Computed values

Q: What does HSE06 give for SrCuCrF7 (C2/c)?
A: The formation energy is -2.98 eV per atom.